When the reaction O-H* + Ta(NMe2)5 → O-Ta(NMe2)4* + HNMe2 (Ta(NMe2)5 = pentakis(dimethylamido)tantalum) on methylated a-SiO₂ (SiOCH model) with 2.8 Si-CH₃ and 1.4 OH per nm² (1.45 nm² of surface per supercell) is calculated with r2SCAN+rVV10 (remark: one patch of a glass that a learned potential made; the slab may have a lower form), the Bader charge of the reacting O atom at the transition state is -1.55 e, the Bader charge of the reacting H atom at the transition state is 0.59 e, the Bader charge of the reacting Ta atom at the transition state is 2.63 e and the Bader charge of the reacting N atom at the transition state is -1.22 e.